DFT results

We ran r2SCAN+rVV10 on a surface O atom (bonded to 2 H and In; donating an H bond to Cl, donating an H bond to O; 0.3 Å above the adsorbate-free surface's top heavy atom) beside intact adsorbed ZrCl4 on non-crystalline InGaZnO4 carrying 6.9 OH per nm² of surface (coverage 0.86 per nm²) (remark: one small patch, and a learned potential made the glass; the surface is metastable, as it has a lower form; a bond of the surface opens) and found that its O–H bond length is 0.99 Å, its O–In bond length is 2.20 Å, its hydrogen-bond distance from the donated H to the O acceptor is 1.74 Å and its hydrogen-bond distance from the donated H to the Cl acceptor is 2.02 Å.
We ran HSE06-D3(BJ)//r2SCAN+rVV10 on the reaction O-H* + Ru(PhEt)(Et-chd) → O-Ru(Et-chd)(PhEt·H)* (Ru(PhEt)(Et-chd) = (1-ethyl-1,4-cyclohexadiene)(ethylbenzene)ruthenium) on non-crystalline SiO2 with 4.1 surface OH groups per square nanometer (1.45 nm² cell) (remark: r2SCAN+rVV10 missed its lab check on barriers; a lower path may exist; an approximate top, which may be no true saddle; one patch of a glass that a learned potential made; the adsorbed and transition states count from slightly different forms of the surface; the slab has a lower form) and found that its transition-state energy relative to the adsorbed state is 1.36 eV.